ZrSeS (P3m1)
functional: r2SCAN+rVV10
calculated direct band gap: 1.56 eV